Calculated properties

## PrMn2SiGe [Cmcm]
PBEsol+SOC results
magnitude of the largest atomic orbital magnetic moment: 1.480 Bohr magnetons